First-principles data

With Stillinger-Weber (force field), we obtain for Cd4HgSeTe4 in Cm a bulk modulus of 44 GPa. With GGA-PBEsol, we obtain for TaRu$_{2}$In in P4/mmm a bulk modulus of 223 GPa. With HISS+SOC, we obtain for CaMgAl4 in F-43m a bulk modulus of 62 GPa. With MACE-MPA-0 (machine-learned potential), we obtain for Sr$_{2}$RhAgN in P4/mmm a bulk modulus of 49 GPa. With PET-OMat-S (machine-learned potential), we obtain for La$_{6}$IrSn$_{2}$ in P-62m a bulk modulus of 48 GPa. With GGA-PBEsol, we obtain for HfCu4Zn4 in I4/mmm a bulk modulus of 126 GPa. Calculations on cubic Fr₂KAlCl₆ in Fm-3m, cubic with GGA-PBEsol yield a bulk modulus of 21 GPa. Calculations on Na$_{2}$Li$_{4}$W$_{3}$O$_{12}$ in P-1 with GGA-PBEsol yield a bulk modulus of 35 GPa. With PET-OMAD-S (machine-learned potential), we obtain for Zr$_{6}$GeSb$_{2}$ in P-62m a bulk modulus of 109 GPa. Calculations on Li$_{2}$MgCoN$_{2}$ in R3m with GGA-PBEsol (remark: not the ground state; doubtful: it relaxed to a cell whose proportions differ from the given one's by over 8%) yield a bulk modulus of 113 GPa. With GGA-PBEsol, we obtain for CsClF in I4/mmm a bulk modulus of 20 GPa. Calculations on MgZrAg in P4/nmm with GGA-PBEsol yield a bulk modulus of 74 GPa. With GGA-PBEsol, we obtain for Ga$_{2}$SbS$_{4}$ in I4/m a bulk modulus of 25 GPa. With GGA-PBEsol, we obtain for IrSiTe in P2$_{1}$/c a bulk modulus of 145 GPa. With PET-OMat-S (machine-learned potential), we obtain for antifluorite K$_{2}$ReBr$_{6}$ in Fm-3m (remark: not the ground state) a bulk modulus of 11 GPa. With PET-OMAD-S (machine-learned potential), we obtain for Cs$_{4}$Au$_{2}$Cu$_{2}$TeSe$_{2}$S in P1 a bulk modulus of 15 GPa. With SevenNet-0 (machine-learned potential), we obtain for TaTiCo$_{5}$Ru in Pmm2 a bulk modulus of 182 GPa. Calculations on Cs$_{2}$LiAlCl$_{6}$ in P-3m1 with GGA-PBEsol yield a bulk modulus of 14 GPa. With MACE-MPA-0 (machine-learned potential), we obtain for La$_{4}$FeOsRh$_{2}$Si$_{8}$ in Cm a bulk modulus of 107 GPa. Calculations on LaCo2SiP in I4mm with r²SCAN yield a bulk modulus of 112 GPa. Calculations on Hf$_{2}$ZrCoNi$_{2}$Al$_{3}$ in Amm2 with r²SCAN yield a bulk modulus of 155 GPa. With HSE06, we obtain for ZrTaNb$_{2}$ in P4/mmm a bulk modulus of 145 GPa. Calculations on Pt$_{4}$Ni$_{4}$Ga in I4/mmm with r²SCAN (remark: doubtful) yield a bulk modulus of 227 GPa. Calculations on Pd$_{6}$Ag$_{2}$B in Fm-3m with GGA-PBEsol yield a bulk modulus of 176 GPa. With GFN1-xTB (tight binding), we obtain for SnPb3Se4 in C2/m a bulk modulus of 31 GPa. With MACE-MPA-0 (machine-learned potential), we obtain for LiRuO$_{3}$ in R3c a bulk modulus of 144 GPa. With r²SCAN, we obtain for Ca$_{2}$IrPtSn$_{4}$ in Amm2 a bulk modulus of 77 GPa. Calculations on NbV$_{3}$Cr$_{2}$Co$_{2}$ in I4mm with PET-OMat-S (machine-learned potential) yield a bulk modulus of 193 GPa. Calculations on InGaNAs in Pmc2$_{1}$ with GGA-PBEsol yield a bulk modulus of 96 GPa. Calculations on V4CoRh5Pt2 in C2/m with MACE-MPA-0 (machine-learned potential) yield a bulk modulus of 238 GPa. With MACE-MPA-0 (machine-learned potential), we obtain for FeAsO4 in Pmn21 (remark: not the ground state) a bulk modulus of 100 GPa. Calculations on Cu$_{3}$Al$_{2}$GaTe$_{6}$ in P31m with GGA-PBEsol yield a bulk modulus of 54 GPa.